cubic O₃Y₂ (Ia3̄, no. 206), Hf–Hf complex (Hf_Y–Hf_Y), charge -1, spin 1/2, on the Y site with 6 O at a mean 2.28 Å and the Y site with 6 O at a mean 2.28 Å, about C1 symmetry, nucleus: Y with 6 O at 2.22 to 2.40 Å, 3.8 Å from the atom with the most spin / PBEsol on HSE06 geometries (remark: hardly checked against measurements for such a metal; the orbital term is left out, and may be large; the isotropic part lacks core polarization) / ⁸⁹Y isotropic hyperfine coupling constant -27.7 MHz / ⁸⁹Y dipolar hyperfine coupling constant T (A∥ = A_iso + 2T) -2.85 MHz